Task: estimate the PBEsol result for InGa₃P₃Sb (No. 156) (at 2 GPa).
Answer: volume 22.8 Å³ per atom

Q: What does BEEF-vdW give for YWO₄ (No. 65)?
A: The volume is 13.4 Å³ per atom.